First-principles data

We ran rVV10 on C12F8N4S2 (#12) and found that its average volume per atom is 13 Å³ per atom.